r2SCAN+rVV10 gives a C atom (bonded to 3 H and C) of intact adsorbed EtOH on amorphous HfO2 with 6.7 F atoms/nm² (adsorbed at a surface density of 0.84 × 10¹⁴ per cm²) (remark: one small patch, and a learned potential made the glass; the surface is metastable, as it has a lower form; a bond of the surface opens) a d(C–H) of 1.09 Å, an interatomic distance between bonded C atoms of 1.51 Å and a perpendicular height above the outermost heavy atom of the adsorbate-free substrate of 0.6 Å.